Computed values

Task: estimate the DFT-PBEsol result for monoclinic Cu8Li3Zn3 [C2/m, monoclinic].
Answer: volume per atom 11.9 A^3/atom

Task: estimate the DFT-PBEsol result for monoclinic CsTlF2 [C2/m, monoclinic].
Answer: volume per atom 24.2 A^3/atom